Computed values

* CoFe2O4 in F-43m: PBEsol (remark: doubtful: it includes the strain energy of another functional's geometry) formation energy -1.05 eV/atom [experiment: CoFe2O4 (Fd-3m): formation enthalpy = -1087.8 kJ/mol]
* LaZn₃Si₂ in P6/mmm, #191, started as P6/mmm: r2SCAN formation energy -0.17 eV/atom